First-principles data

Mg2Ge2Se3Te3 (Cm, monoclinic), (001)-plane biaxial strain: +2%
functional: r²SCAN+rVV10
a-axis length: 17.50 Å
lattice parameter b: 4.152 Å

Cu4Ti3 (I4/mmm, tetragonal)
functional: r²SCAN
a-axis length: 3.116 Å
c: 19.82 Å
ρ_calc: 6.866 g/cm³
average nearest-neighbour interatomic distance: 2.576 Å
lab value: a = 3.13, c = 19.94 Å (tetragonal)